Simulation summary

formula & system & functional & remark & log10(A / s⁻¹) for the reaction from the adsorbed state at 250 °C & log10 of the forward rate constant from the adsorbed state (s⁻¹) at 250 °C \\
\hline
amorphous SiO2 with 4.1 OH/nm² & reaction O-[C3H9Si]* + SiH(NMe2)3 → O-SiH(NMe2)2* + [C3H9Si]NMe2 (SiH(NMe2)3 = tris(dimethylamino)silane) at a full inhibitor layer of (dimethylamino)trimethylsilane (bound by SiMe3(NMe2) + H* → SiC3H9* + C2H7N; 2.8 per nm²), surface cell area 1.45 nm², p = 10 Pa & transition-state theory on r2SCAN+rVV10 & not checked against measurements; one patch of a glass that a learned potential made; the slab has a lower form; with estimated vibrations & 10.9 & -15.9 \\